DFT results

An added Ti atom in TiSi (Pnma) (having taken the site of one Si, which it pushed off) was studied in RPBE (remark: it's magnetic in only some functionals), where its μ_Ti of the defect atom (local, > 0 if aligned with the cell moment) equals 0.00 Bohr magnetons.